Computed values

With HSE06@PBE, we obtain for silicon(IV) oxide (SiO2) in #182 a calculated band gap of 7.25 eV. Experiment gives SiO2 (amorphous, fused silica) a band gap of 9.0 eV (298 K).